| Crystal | Space group | System | Method | Remark | Result |
|---|---|---|---|---|---|
| amorphous oxide of In and Zn in the atomic ratio 2:1 | - | O atom (bonded to 2 In and 2 Zn at 2.01 to 2.15 Å), defect-free, quenched sample 1 | HSE06 on r2SCAN geometries | such values missed their lab check; a learned potential made the glass | ¹⁷O quadrupolar coupling constant C_Q -2.31 MHz |
| interstitial H2O (molecular or as 2 OH) in low-density amorphous InGaZnO$_{4}$ (ρ = 5.24 g/cm³) | - | mean over sites beside voids, Fermi level at the conduction band minimum, against water vapour | HISS | a learned potential made the glass; not checked against measurements, and a related check on crystals missed; without dispersion | formation energy (charge 0, as two hydroxyls) -1.17 eV; formation energy (charge 0, as a whole molecule) -0.80 eV |
| unsupported 7-cation-layer Hf$_{0.5}$Zr$_{0.5}$O$_{2}$ (001) slab cleaved from the monoclinic P21/c phase | - | Hf and Zr in alternate planes, bare | r2SCAN+rVV10 | not checked against measurements | cation sublattice layer spacing L1–L2 (L1 at the face with the higher vacuum level E$_{vac}$) 2.644 Å; cation sublattice layer spacing L2–L3 (L1 at the face with the higher vacuum level E$_{vac}$) 2.633 Å; cation sublattice layer spacing L3–L4 (L1 at the face with the higher vacuum level E$_{vac}$) 2.624 Å; cation sublattice layer spacing L4–L5 (L1 at the face with the higher vacuum level E$_{vac}$) 2.625 Å; cation sublattice layer spacing L5–L6 (L1 at the face with the higher vacuum level E$_{vac}$) 2.635 Å; cation sublattice layer spacing L6–L7 (L1 at the face with the higher vacuum level E$_{vac}$) 2.643 Å |
| In-Ga-Zn oxide (amorphous, 1:3:2 metal atomic ratio) | - | O atom (bonded to 1 In, 1 Ga and 2 Zn; 3.06 Å from the defect) at interstitial H (charge -1; as H on metal; nearest metals Zn at 1.6 Å, Ga at 1.8 Å, Zn at 2.8 Å, Zn at 2.9 Å and Ga at 2.9 Å) | LAK on r2SCAN geometries | such values missed their lab check; a learned potential made the glass; usually not the lowest form at this charge | ¹⁷O quadrupolar coupling constant C_Q -1.55 MHz |
| amorphous HfO2 with 6.7 OH per nm² | - | PH3 adsorbed, 1.19 nm² cell | transition-state theory on r2SCAN+rVV10 | not checked against measurements; one patch of a glass that a learned potential made | molecular desorption activation energy from the local Arrhenius slope at 250 °C 0.47 eV; log10 of the prefactor of molecular desorption in s⁻¹ at 250 °C 14.9; log10 of the rate constant for non-dissociative desorption in s⁻¹ at 150 °C 9.3; log10 of the rate constant for non-dissociative desorption in s⁻¹ at 250 °C 10.4; log10 of the rate constant for non-dissociative desorption in s⁻¹ at 350 °C 11.1; log10 of the rate constant for non-dissociative desorption in s⁻¹ at 450 °C 11.6 |
| In-Ga-Zn oxide (amorphous, 2:1:2 metal atomic ratio) | - | O atom (bonded to 1 In, 2 Ga and 1 Zn; 3.74 Å from the defect) at an O vacancy (charge +2; the missing O was bonded to 2 In, 1 Ga and 1 Zn; nearest metals Ga at 2.1 Å, Zn at 2.4 Å, In at 2.4 Å, In at 2.6 Å and Ga at 3.2 Å) | r2SCAN | not checked against measurements; a learned potential made the glass; without the cell's charged background, about 0.2 eV higher per unit of positive charge; with the core hole its sign may differ | O 1s binding energy shift without final-state effects, relative to the O average in the defect-free film 0.57 eV; change in the atom's initial-state O 1s binding energy on introducing the defect 0.38 eV |
| alpha-Al2O3 | R-3c | C on Al's site next to interstitial H, charge +1, spin 1/2, about C1 symmetry, nucleus: C with 3 O at 1.38 to 1.40 Å, part of the defect and with the most spin | PBEsol on HSE06 geometries | this charge is never the stable one | ¹³C isotropic hyperfine parameter a$_{iso}$ 369 MHz; anisotropic ¹³C HFC A$_{aniso}$ (A∥ = A$_{iso}$ + 2A_aniso) 72.1 MHz; Voronoi atomic spin population ρ 0.621 electrons |
| Zn + Hf system (two neutral atoms in free space) | - | lowest electronic state found, head-on collision, by centre-of-mass energy | scalar-relativistic Hartree-Fock | not checked against measurements; lacks spin-orbit coupling, which matters here | minimum interatomic separation R$_{min}$ in a collision at 1 eV 2.467 Å; minimum interatomic separation R$_{min}$ in a collision at 3 eV 2.090 Å; minimum interatomic separation R$_{min}$ in a collision at 10 eV 1.711 Å; minimum interatomic separation R$_{min}$ in a collision at 30 eV 1.394 Å; minimum interatomic separation R$_{min}$ in a collision at 100 eV 1.101 Å |
| SiC | #186 | Li occupying an interstitial site at the (4,4)-type quadruple Shockley SF parallel to (0001), 4H polytype, Zhdanov numbers counted towards the Si face, charge +1, relative to its lowest site in the bulk on the polar fault's lower-energy side | PBEsol on rescaled r2SCAN geometries (VASP) | not checked against measurements; uncertain by about 0.01 eV from the potential step across the fault | E$_{site}$ (2.2 Å from the fault midplane toward the anion face, neighbors: 4 C) 0.120 eV; E$_{site}$ (4.7 Å from the fault midplane toward the anion face, neighbors: 4 C) 0.063 eV |
| H$_{2}$O$_{2}$ + GeH$_{2}$(OH)(SiH$_{3}$) → H$_{2}$O + GeH$_{2}$(OOH)(SiH$_{3}$) (in water) | - | undissociated molecules at 1 mol/L in pure water, no explicit solvent | LC-ωPBE-D3(BJ)/SMD//B3LYP-D4 | checked against only a few measurements | G(products) − G(reactants) at 25 °C 8.2 kJ/mol |
| pristine Mo(110) | - | S atom (bonded to 4 Mo of the surface) of reacted H2S (split into S (on Mo) and 2 × H (on Mo)), coverage 0.89 per nm² | RPBE ΔSCF on r2SCAN+rVV10 geometries | not checked against measurements; other products may be lower | S 2p3/2 CLS relative to S coordinated to 2 H in an isolated H$_{2}$S molecule, with the pre-adsorption surface work function added -4.05 eV |
| gas-phase reaction HfCp2Cl2 + Si(NH2)3 → HfCp2Cl + SiCl(NH2)3 | - | second reactant: a molecular model of a K centre, which is a threefold Si with an unpaired electron; surface modeled: silicon nitride | transition-state theory with Eckart tunneling on ωB97M-V//ωB97X-D3(BJ) | not checked against measurements; a far lower saddle may exist; another path may be far faster; strong spin-orbit coupling is left out | log10(k$_{∞}$/cm³ molecule⁻¹ s⁻¹) at 100 °C -18.2; log10(k$_{∞}$/cm³ molecule⁻¹ s⁻¹) at 200 °C -17.7; log10(k$_{∞}$/cm³ molecule⁻¹ s⁻¹) at 300 °C -17.4; log10(k$_{∞}$/cm³ molecule⁻¹ s⁻¹) at 400 °C -17.1 |
| splitting of the Si–Si bond of the Si model cluster Si(OH)$_{3}$-SiH$_{3}$ by HF acting with HCl under aqueous conditions | - | 3 further explicit waters, etchant at 1 mol/L, its parts already together, associative path | DLPNO-CCSD(T)/CBS//B3LYP-D4 plus ωB97M-V/SMD solvation | this method missed its lab check; the change with temperature is unreliable | log10 of the Eyring rate constant per bond (s⁻¹) at 80 °C and 1 M preassociated etchant -2.5 |
| adsorbate-free monoclinic WO$_{3}$(001) surface | - | ordered monolayer of the amine C4H11N (R-NH2 → RNH2*, R = butyl), 1.84 molecules per nm², 1 per cell | rev-vdW-DF2 | - | N$_{gauche}$ in the tails 0 per cell; average number of bonds formed with the substrate 1 per molecule; N–W adsorption bond length (N of the molecule, W of the surface) 2.35 Å |
| bare W(110) | - | (cyclopentadienyl)tris(dimethylamido)hafnium adsorbed on a full inhibitor layer of methanesulfonic acid (bound by MeSO3H → CH3SO3* + ½ H2; 6.1 per nm²), 1.48 nm² cell, gas at 10 Pa | transition-state theory on rev-vdW-DF2//r2SCAN+rVV10 | not checked against measurements; with estimated vibrations | log10(θ) at adsorption-desorption equilibrium for the intact molecule, 250 °C, reactions ignored -9.1 |
| ZnO | - | point defect Fe$_{\mathrm{i}}$, with the pure elements as reservoirs | r2SCAN with HSE06 band edges | a lower state may be missing; not checked against measurements | formation energy (E$_{F}$ = E$_{g}$/2) 1.27 eV; most stable charge state with the Fermi level at midgap 2 e |
| gaseous Rh(CO)(NO)⁻ | - | doublet, anion of: carbonyl(nitrosyl)rhodium | ωB97X-D3(BJ) | - | ZPVE 0.366 eV; lowest harmonic vibrational frequency 56 cm-1; highest harmonic frequency 1963 cm-1 |
| an isolated pair of neutral Ca and As atoms | - | lowest electronic state found, positive if the As end is positive | scalar-relativistic r2SCAN | - | electric dipole moment at an internuclear distance of 0.2 Å -0.09 D; electric dipole moment at an internuclear distance of 0.25 Å -1.09 D; electric dipole moment at an internuclear distance of 0.3 Å -2.64 D; electric dipole moment at an internuclear distance of 0.35 Å -3.40 D; electric dipole moment at an internuclear distance of 0.4 Å -4.23 D; electric dipole moment at an internuclear distance of 0.45 Å -4.17 D |
| the gas-phase dissociative ionization e⁻ + HNO3 → HONO + O⁺ + 2 e⁻ | - | parent molecule: nitric acid | r2SCAN-D4//ωB97X-D3(BJ) | - | thermodynamic energy threshold E$_{thr}$ at 0 K 17.18 eV |
| amorphous SiO2 with 4.1 OH per nm² | - | reaction O-H* + SiH3Me → O-SiH2Me* + H2 (first ligand exchange), 1.45 nm² cell | r2SCAN+rVV10 | one patch of a glass that a learned potential made | final length of the Si-O bond formed in the reaction 1.67 Å; final length of the H-O bond formed in the reaction 0.97 Å |
| SiI$_{3}$N(CH$_{3}$)$_{2}$* → N(CH$_{3}$)$_{2}$* + SiI$_{3}$* on Si-terminated NbSi$_{2}$(10$\bar{1}$2) | - | - | RPBE//rev-vdW-DF2 | only an estimate, as no saddle converged; further bonds break past the saddle; the reactant is unbound in this method, so this means little | energy barrier for the surface reaction from the adsorbed initial state 0.20 eV |
| sinoite (Si$_{2}$N$_{2}$O) | - | V$_{\mathrm{Si}}$-F$_{\mathrm{O}}$ pair, charge -2, spin 1/2, about C1 symmetry, nucleus: N with 2 Si at 1.68 Å, with the most spin | r2SCAN on HSE06 geometries | - | C$_{Q}$(¹⁴N) 4.74 MHz; Voronoi atomic spin population ρ 0.736 electrons |
| amorphous In-Zn oxide (In:Zn = 1:1) | - | O atom (bonded to 2 In and 2 Zn at 1.98 to 2.11 Å), defect-free, quenched sample 2 | r2SCAN with semicore states | such values missed their lab check; a learned potential made the glass | ¹⁷O quadrupolar coupling constant C_Q 2.32 MHz |
| amorphous HfO$_{2}$ on an amorphous InGa$_{3}$Zn$_{2}$O$_{8}$ substrate | - | In atom (bonded to 3 O at 2.11 to 2.24 Å and 1 Zn at 2.76 Å; 1.6 Å from the defect's centre; 1.4 Å into the amorphous InGa3Zn2O8 from the interface) at an O vacancy (charge 0; 2.5 Å into the amorphous InGa3Zn2O8 from the interface) in a stack | r2SCAN ΔSCF on HSE06 geometries | atoms' shifts narrowly missed their lab check; one small model of the interface | ΔE$_{B}$(In 3d) referenced to the average line position inside the a-InGa$_{3}$Zn$_{2}$O$_{8}$ layer without the defect -0.14 eV |
| a-Si$_{3}$N$_{4}$ with 4.3 NH$_{2}$/nm² and 4.3 NH/nm² | - | HCOOH adsorbed, 1.16 nm² cell | transition-state theory on rev-vdW-DF2//r2SCAN+rVV10 | not checked against measurements; one patch of a glass that a learned potential made; the slab has a lower form | molecular desorption activation energy from the local Arrhenius slope at 250 °C 0.88 eV; log10 of the rate constant for non-dissociative desorption in s⁻¹ at 150 °C 7.0; log10 of the rate constant for non-dissociative desorption in s⁻¹ at 250 °C 9.0; log10 of the rate constant for non-dissociative desorption in s⁻¹ at 350 °C 10.4; log10 of the rate constant for non-dissociative desorption in s⁻¹ at 450 °C 11.3 |
| In-Ga-Zn oxide (amorphous, 3:1:2 metal atomic ratio) | - | O atom (bonded to 3 In; 3.51 Å from the defect) at interstitial H (charge -1; as a hydroxyl; nearest metals In at 2.7 Å, In at 2.8 Å, In at 2.8 Å, Ga at 2.9 Å and Zn at 3.3 Å) | LAK on r2SCAN geometries | such values missed their lab check; a learned potential made the glass; it may ionize in a larger cell; metals trap two of the electrons, and in HSE06 such forms are almost never as stable as charge +1 | ¹⁷O quadrupolar coupling constant C_Q 5.77 MHz |
| adlayer of Me-amd on Ni-terminated δ-Ni2Si(100) (axes b < a < c) | - | 1.05 nm² cell, Me-amd: N,N'-dimethylacetamidinate | RPBE//rev-vdW-DF2 | not checked against measurements; the surface itself rearranges; a forced packing, past saturation | average formation energy per adsorbate at a coverage of 4.8 nm⁻², relative to gas-phase CH$_{4}$, NH$_{3}$ and H$_{2}$ 6.89 eV |
| O-precovered Ru(0001) (0.25 ML, hcp sites, 2×2) | - | surface Ru atom (bonded to H and 9 Ru; 1.2 Å below the adsorbate-free surface's top heavy atom) beside intact adsorbed trimethyl(pyrrolidino)silane, coverage 0.99 per nm² | r2SCAN on r2SCAN+rVV10 geometries | - | ground-state partial charge on Ru from Bader analysis 0.00 e; QTAIM charge of Ru in the presence of the core hole, including the hole's charge -0.29 e |
| Hf in place of Al at the 180° domain wall on (21-30) in wurtzite AlN | - | an IDB* with a kink every 2½ cells, whose step moves those kinks, at -2% biaxial strain across the polar axis, charge +1, one defect per 81 Å² of wall | r2SCAN on r2SCAN+rVV10 geometries | not checked against measurements | total barrier to moving the same area of domain wall with no defect present 1.248 eV |
| Ti(CH$_{2}$)(CH$_{3}$) adsorbed on TiN(100) exposing both N and Ti atoms | - | - | rev-vdW-DF2 | - | shortest Ti–N bond length between adsorbate and surface 1.91 Å; shortest bond between an Ti atom of the adsorbate and an Ti atom of the surface 2.86 Å; shortest C–Ti bond length between adsorbate and surface 2.30 Å; longest titanium-carbon bond length in the adsorbate 2.12 Å; longest carbon-hydrogen bond length in the adsorbate 1.15 Å; intra-adsorbate Ti–H bond length 2.07 Å |
| perovskite-type SrTiO$_{3}$ in which barium replaces 3 of the strontium atoms in 4 formula units | - | lowest arrangement found, (001) film clamped to the lattice of SrVO3, space group P4mm, pseudocubic axes a ≤ b, single domain at 0 K and fixed strain | PBEsol | the same calculation in r2SCAN+rVV10 missed its lab check; functionals give different forms of the perovskite cell; for one orientation of the dopants; the cell is polar, so this may be a frozen ferroelectric's response; omits the quantum motion that keeps real SrTiO3 non-polar | orientationally averaged static dielectric constant 41.5; out-of-plane static dielectric constant 19.6; static dielectric constant along a 52.5; static relative permittivity along the b axis 52.5; static dielectric constant along c 19.6 |
| Ta(N(CH3)2)4(NH) adsorbed on N-terminated ε-TaN(10-11) | - | - | rev-vdW-DF2 | some starts fell apart, so it may be short-lived | q$_{ads}$ (Bader) -0.73 e; ΔΦ (after minus before adsorption) at one adsorbate per 1.96 nm² -0.90 eV; wavenumber of the stiffest harmonic adsorbate mode 3321 cm-1 |